Simulation summary

| Crystal | Space group | System | Method | Remark | Result |
|---|---|---|---|---|---|
| CoNi₂Sn₄ | R3̄m | Mn-on-Ni substitution (MnNi), 1 in 8 | HSE12s | - | electronic DOS in a window of about ±0.4 eV centered on the Fermi energy 0.347 states/eV per atom; spin polarization around the Fermi energy -4.55 %; largest on-site spin moment 4.299 μ_B |
| η-Fe₅Si₃ | - | Li-on-Fe substitution (LiFe) (15-fold site), 1 in 20 | DFT-PBEsol | - | electronic DOS in a window of about ±0.4 eV centered on the Fermi energy 0.909 states/eV per atom; spin polarization around the Fermi energy -31.25 %; cell spin magnetic moment 25.61 μ_B; largest on-site spin moment 1.755 μ_B |
| Sr₂IrPt₃Ga₄ | C222 | In-on-Ga substitution (InGa) (site 3 of 3), 1 in 12 | DFT-r2SCAN | - | electronic DOS in a window of about ±0.4 eV centered on the Fermi energy 0.404 states/eV per atom |
| Sn3Ge7Si2 | C2 | - | optB88-vdW | - | electronic DOS in a window of about ±0.4 eV centered on the Fermi energy 0.069 states/eV per atom |
| ThCo₉Si₂ | I4₁/amd | neutral Si vacancy (VSi), 24-atom cell | DFT-r2SCAN | - | electronic DOS in a window of about ±0.4 eV centered on the Fermi energy 0.911 states/eV per atom; spin polarization around the Fermi energy -51.01 %; largest on-site spin moment 1.798 μ_B |
| scandium monogermanide | Pnma | - | DFT-HSE06 | - | electronic DOS in a window of about ±0.4 eV centered on the Fermi energy 0.365 states/eV per atom |
| C15 ZrMo2 | Fd-3m | - | LAK | - | electronic DOS in a window of about ±0.4 eV centered on the Fermi energy 0.547 states/eV per atom |
| InAl5N3P3 | P3m1 | - | DFT-HSE06 | - | electronic DOS in a window of about ±0.4 eV centered on the Fermi energy 0.050 states/eV per atom |
| L12 AuCu₃ | - | Hf-on-Au substitution (HfAu), 1 in 8 | DFT-r2SCAN | - | electronic DOS in a window of about ±0.4 eV centered on the Fermi energy 0.323 states/eV per atom |
| La₈Ge₅Te | I4̄ | Pb-on-Ge substitution (PbGe) (site 1 of 2), 1 in 10 | DFT-r2SCAN | - | electronic DOS in a window of about ±0.4 eV centered on the Fermi energy 0.698 states/eV per atom |
| Ca₃Rh₈In | R3m | - | DFT-r2SCAN | - | electronic DOS in a window of about ±0.4 eV centered on the Fermi energy 0.931 states/eV per atom |
| CaY6Se8 | Fm-3m | S substituting for Se (5-fold site), 6.25% S | r2SCAN+SOC | doubtful | electronic DOS in a window of about ±0.4 eV centered on the Fermi energy 0.325 states/eV per atom |
| Au₄CuInSn₆ | R3 | Li-on-Au substitution (LiAu) (site 1 of 4), 1 in 8 | r2SCAN+SOC | - | electronic DOS in a window of about ±0.4 eV centered on the Fermi energy 0.384 states/eV per atom |
| Ca₈Bi₅S | I4̄ | Pb-on-Bi substitution (PbBi) (site 1 of 2), 1 in 10 | DFT-r2SCAN | - | electronic DOS in a window of about ±0.4 eV centered on the Fermi energy 0.346 states/eV per atom |
| Mo3ReS4Se4 | Imm2 | neutral Mo vacancy (next to 3 S and 3 Se), 24-atom cell | rVV10 | - | electronic DOS in a window of about ±0.4 eV centered on the Fermi energy 0.488 states/eV per atom |
| Ca4Ag3Ge | R-3m | neutral Ag vacancy (next to 6 Ag and 8 Ca), 32-atom cell | DFT-PBEsol | - | electronic DOS in a window of about ±0.4 eV centered on the Fermi energy 0.431 states/eV per atom |
| Sc₃ZnO | P6₃/m | N-on-O substitution (NO), 1 in 6 | SOGGA11 | - | electronic DOS in a window of about ±0.4 eV centered on the Fermi energy 0.803 states/eV per atom |
| TiTaSe₄ | P1̄ | - | rev-vdW-DF2 | - | electronic DOS in a window of about ±0.4 eV centered on the Fermi energy 0.495 states/eV per atom |
| V2RhGa | I4/mmm | In substituting for Ga, 1 in 8 | r2SCAN+SOC | - | electronic DOS in a window of about ±0.4 eV centered on the Fermi energy 0.687 states/eV per atom |
| CoAl₅ | P3̄m1 | - | DFT-PBEsol | - | electronic DOS in a window of about ±0.4 eV centered on the Fermi energy 0.512 states/eV per atom; spin polarization around the Fermi energy -13.78 %; largest on-site spin moment 0.542 μ_B |
| TiSnPt2Se8 | P-1 | Sb substituting for Se (site 4 of 4), 1 in 16 | rVV10 | - | electronic DOS in a window of about ±0.4 eV centered on the Fermi energy 0.340 states/eV per atom |
| platinum triiodide | P321 | - | OFR2 | - | electronic DOS in a window of about ±0.4 eV centered on the Fermi energy 0.701 states/eV per atom |
| Y₂MnGa₃ | P6₃/mmc | - | DFT-PBEsol | - | electronic DOS in a window of about ±0.4 eV centered on the Fermi energy 0.745 states/eV per atom; spin polarization around the Fermi energy -22.17 %; largest on-site spin moment 2.816 μ_B |
| Pd₂NiAg₃Sn₂ | Pm | - | DFT-PBEsol | - | electronic DOS in a window of about ±0.4 eV centered on the Fermi energy 0.477 states/eV per atom |